First-principles data

According to revPBE+D3(BJ), 2H-SnS2 (-3.6% biaxial strain in the (0001) plane) has a volume of 21 Å³/atom.
At the DFT-LDA level, GaB2N3 (P3m1) (remark: doubtful: it includes the strain energy of another functional's geometry) shows an energy of formation of -0.9 eV/atom.
At the DFT (PBEsol) level, B2 MoW (#221) (remark: doubtful) shows an energy relative to the Cmmm structure of -12.97 meV/atom.
According to PBE+U, rutile MnF2 (P42/mnm) has a net moment of 0.0 μB/atom.